Simulation summary

Q: What does r²SCAN give for H_i at the Lomer dislocation in Ge (space group Fd-3m, no. 227) (Burgers vector 1/2⟨110⟩, line along ⟨110⟩, glide plane (001), core structure: 5/7 ring, one defect per 16.1 Å of line) (remark: this method missed its lab check in Si; the clean dislocation would itself be charged; the crystal between the cell's cores is strongly sheared)?
A: The dislocation binding energy (positive = attractive), E<sub>F</sub> at 12% of the gap above the VBM, charge 0 at the core and +1 in the bulk is 0.71 eV.

Task: estimate the GGA-PBEsol result for Mo-site V impurity at the edge dislocation (b = 1/2⟨111⟩) in Mo (space group Im-3m, no. 229) (b = 1/2⟨111⟩, line direction ⟨112⟩, slip plane (110), defect spacing of 7.7 Å along the line) (remark: the same calculation in r2SCAN missed its lab check in other metals).
Answer: binding energy to the dislocation (positive = attractive) 0.29 eV

Task: estimate the r²SCAN result for K_i at the Lomer dislocation in Si (space group Fd-3m, no. 227) (Burgers vector 1/2⟨110⟩, line along ⟨110⟩, glide plane (001), core structure: 5/7 ring, one defect per 15.4 Å of line) (remark: this method missed its lab check; the crystal between the cell's cores is strongly sheared).
Answer: binding energy to the dislocation (positive = attractive) at a Fermi level 0.21 eV above the VBM 3.63 eV and binding energy to the dislocation (positive = attractive) at a Fermi level 0.54 eV above the VBM 3.63 eV

Task: estimate the RPBE on PBEsol geometries result for Rh-site Cr impurity at the 60° dislocation (b = 1/2⟨110⟩) in Rh (space group Fm-3m, no. 225) (b = 1/2⟨110⟩, line direction ⟨110⟩, slip plane (111), defect spacing of 8.0 Å along the line) (remark: the same calculation in r2SCAN missed its lab check in other metals).
Answer: binding energy to the dislocation (positive = attractive) 0.13 eV